Q: What does DFT (r2SCAN) give for Ca5Lu5Co2Ni14GaSi3 (P-1)?
A: The bulk elastic modulus is 112 GPa.